Calculations on atomic Cl adsorbed on Al-terminated Al3Ti(110) with detailed balance with unit sticking on optB88-vdW//rev-vdW-DF2 (remark: the same calculation in rev-vdW-DF2 missed its lab check on binding energies) yield a log10 of the desorption rate constant in s⁻¹ (200 °C) of -24.9, a log10 of the desorption rate constant in s⁻¹ (300 °C) of -18.1 and a log10 of the desorption rate constant in s⁻¹ (400 °C) of -13.4. With detailed balance with unit sticking on optB88-vdW//rev-vdW-DF2, we obtain for TiI₄ adsorbed on Al-terminated γ-TiAl(110) (remark: the same calculation in rev-vdW-DF2 missed its lab check on binding energies; an adsorbed state has a lower form, perhaps behind a barrier) a log10 of the desorption rate constant in s⁻¹ (200 °C) of 5.6, a log10 of the desorption rate constant in s⁻¹ (300 °C) of 7.5 and a log10 of the desorption rate constant in s⁻¹ (400 °C) of 8.8. Calculations on AlH2Br adsorbed on Al-terminated Al3Ta(110) with detailed balance with unit sticking on optB88-vdW//rev-vdW-DF2 (remark: the same calculation in rev-vdW-DF2 missed its lab check on binding energies) yield a log10 of the desorption rate constant in s⁻¹ (200 °C) of -4.4, a log10 of the desorption rate constant in s⁻¹ (300 °C) of -0.7 and a log10 of the desorption rate constant in s⁻¹ (400 °C) of 1.9. Calculations on Al(CH$_2$CHCH$_2$)Cl$_2$ adsorbed on the Al/Co-terminated CoAl(110) surface with detailed balance with unit sticking on optB88-vdW//rev-vdW-DF2 (remark: the same calculation in rev-vdW-DF2 missed its lab check on binding energies; some starts fell apart, so it may be short-lived) yield a log10 of the desorption rate constant in s⁻¹ (200 °C) of -10.7, a log10 of the desorption rate constant in s⁻¹ (300 °C) of -5.5 and a log10 of the desorption rate constant in s⁻¹ (400 °C) of -1.9. With detailed balance with unit sticking on r2SCAN+rVV10//rev-vdW-DF2, we obtain for adsorbed SiF$_2$I$_2$ on Si-terminated NbSi$_2$(10-12) (remark: the same calculation in rev-vdW-DF2 missed its lab check on binding energies) a log10 of the desorption rate constant in s⁻¹ (200 °C) of 11.9, a log10 of the desorption rate constant in s⁻¹ (300 °C) of 12.7 and a log10 of the desorption rate constant in s⁻¹ (400 °C) of 13.2. Calculations on atomic Cl adsorbed on Ir(111) with detailed balance with unit sticking on optB88-vdW//rev-vdW-DF2 (remark: the same calculation in rev-vdW-DF2 missed its lab check on binding energies) yield a log10 of the desorption rate constant in s⁻¹ (200 °C) of -18.4, a log10 of the desorption rate constant in s⁻¹ (300 °C) of -12.7 and a log10 of the desorption rate constant in s⁻¹ (400 °C) of -8.7. With detailed balance with unit sticking on rev-vdW-DF2, we obtain for SiH4 adsorbed on Si-terminated IrSi(011) (axes b < a < c) (remark: this method missed its lab check on binding energies; some starts fell apart, so it may be short-lived) a log10 of the desorption rate constant in s⁻¹ (200 °C) of 11.6, a log10 of the desorption rate constant in s⁻¹ (300 °C) of 11.9 and a log10 of the desorption rate constant in s⁻¹ (400 °C) of 12.0. Calculations on Hdmpd adsorbed on Ru(0001) (Hdmpd: 2,4-dimethyl-1,3-pentadiene) with detailed balance with unit sticking on r2SCAN+rVV10//rev-vdW-DF2 (remark: the same calculation in rev-vdW-DF2 missed its lab check on binding energies) yield a log10 of the desorption rate constant in s⁻¹ (200 °C) of -13.0, a log10 of the desorption rate constant in s⁻¹ (300 °C) of -7.3 and a log10 of the desorption rate constant in s⁻¹ (400 °C) of -3.4. With detailed balance with unit sticking on optB88-vdW//rev-vdW-DF2, we obtain for HfCl4 adsorbed on Hf/N-terminated HfN(100) (remark: the same calculation in rev-vdW-DF2 missed its lab check on binding energies; the program warned about an electronic state) a log10 of the desorption rate constant in s⁻¹ (200 °C) of -29.2, a log10 of the desorption rate constant in s⁻¹ (300 °C) of -21.0 and a log10 of the desorption rate constant in s⁻¹ (400 °C) of -15.3. With detailed balance with unit sticking on rev-vdW-DF2, we obtain for MeCpH adsorbed on Rh(211) (MeCpH: 1-methylcyclopentadiene) (remark: this method missed its lab check on binding energies) a log10 of the desorption rate constant in s⁻¹ (200 °C) of -11.8, a log10 of the desorption rate constant in s⁻¹ (300 °C) of -6.5 and a log10 of the desorption rate constant in s⁻¹ (400 °C) of -2.9. With detailed balance with unit sticking on rev-vdW-DF2, we obtain for CFCOH on the (111) surface of copper (remark: this method missed its lab check on binding energies) a log10 of the desorption rate constant in s⁻¹ (200 °C) of -9.9, a log10 of the desorption rate constant in s⁻¹ (300 °C) of -5.0 and a log10 of the desorption rate constant in s⁻¹ (400 °C) of -1.6. Calculations on CH$_3$CN adsorbed on the N/Ti-terminated TiN(100) surface with detailed balance with unit sticking on r2SCAN+rVV10//rev-vdW-DF2 (remark: the same calculation in rev-vdW-DF2 missed its lab check on binding energies) yield a log10 of the desorption rate constant in s⁻¹ (200 °C) of 7.9, a log10 of the desorption rate constant in s⁻¹ (300 °C) of 9.1 and a log10 of the desorption rate constant in s⁻¹ (400 °C) of 9.9. Calculations on tmeda adsorbed on Ni(111) (tmeda: tetramethylethylenediamine) with detailed balance with unit sticking on r2SCAN+rVV10//rev-vdW-DF2 (remark: the same calculation in rev-vdW-DF2 missed its lab check on binding energies) yield a log10 of the desorption rate constant in s⁻¹ (200 °C) of -0.4, a log10 of the desorption rate constant in s⁻¹ (300 °C) of 3.0 and a log10 of the desorption rate constant in s⁻¹ (400 °C) of 5.3. With detailed balance with unit sticking on optB88-vdW//rev-vdW-DF2, we obtain for CH$_3$Cl adsorbed on the Al/Ir-terminated IrAl(110) surface (remark: the same calculation in rev-vdW-DF2 missed its lab check on binding energies) a log10 of the desorption rate constant in s⁻¹ (200 °C) of 11.3, a log10 of the desorption rate constant in s⁻¹ (300 °C) of 11.9 and a log10 of the desorption rate constant in s⁻¹ (400 °C) of 12.3. With detailed balance with unit sticking on RPBE//rev-vdW-DF2, we obtain for chd adsorbed on Si-terminated tetragonal MoSi2(112) (chd: 1,3-cyclohexadiene) (remark: the same calculation in rev-vdW-DF2 missed its lab check on binding energies) a log10 of the desorption rate constant in s⁻¹ (200 °C) of 10.0, a log10 of the desorption rate constant in s⁻¹ (300 °C) of 11.4 and a log10 of the desorption rate constant in s⁻¹ (400 °C) of 12.4. With detailed balance with unit sticking on r2SCAN+rVV10//rev-vdW-DF2, we obtain for HI adsorbed on Co(0001) (remark: the same calculation in rev-vdW-DF2 missed its lab check on binding energies) a log10 of the desorption rate constant in s⁻¹ (200 °C) of 7.8, a log10 of the desorption rate constant in s⁻¹ (300 °C) of 9.0 and a log10 of the desorption rate constant in s⁻¹ (400 °C) of 9.8.